- dissociation step *BHOH → *BH + *OH on the (111) facet of Mo: rev-vdW-DF2 TS B···O distance (bond cleavage) 1.98 angstrom, ν_imag of the transition state (magnitude, slab frozen) 294 cm⁻¹, net QTAIM charge on the adsorbate in the transition state -1.09 e, ZPE difference between transition state and initial state -0.07 eV
- BH2OC(CF3)(CHC(CF3)(O))* → hfac* + BH2* on Rh(211), hfac: hexafluoroacetylacetonate: rev-vdW-DF2 TS B···O distance (bond cleavage) 2.06 angstrom, ν_imag of the transition state (magnitude, slab frozen) 57 cm⁻¹, net QTAIM charge on the adsorbate in the transition state -0.76 e, ZPE difference between transition state and initial state 0.00 eV
- reaction BOCH(CH2N(CH3)2)(CH3)* → dmap* + B* on Ni(111), dmap: 1-dimethylamino-2-propoxide: rev-vdW-DF2 TS B···O distance (bond cleavage) 2.16 angstrom, ν_imag of the transition state (magnitude, slab frozen) 103 cm⁻¹, net QTAIM charge on the adsorbate in the transition state -0.26 e, ZPE difference between transition state and initial state -0.06 eV
- elementary step *BOC(CH3)(CHC(CH3)(O)) → *acac + *B over Ir(211), acac: acetylacetonate: rev-vdW-DF2 TS B···O distance (bond cleavage) 2.34 angstrom, ν_imag of the transition state (magnitude, slab frozen) 67 cm⁻¹, net QTAIM charge on the adsorbate in the transition state -0.07 e, ZPE difference between transition state and initial state -0.04 eV
- BO* → B* + O* on Ni-terminated δ-Ni2Si(100) (b < a < c setting): rev-vdW-DF2 TS B···O distance (bond cleavage) 2.31 angstrom, ν_imag of the transition state (magnitude, slab frozen) 110 cm⁻¹, net QTAIM charge on the adsorbate in the transition state -1.35 e, ZPE difference between transition state and initial state -0.04 eV
- BO* + * → B* + O* on W(110), with * a surface site: rev-vdW-DF2 TS B···O distance (bond cleavage) 1.92 angstrom, ν_imag of the transition state (magnitude, slab frozen) 437 cm⁻¹, net QTAIM charge on the adsorbate in the transition state -1.47 e, ZPE difference between transition state and initial state -0.05 eV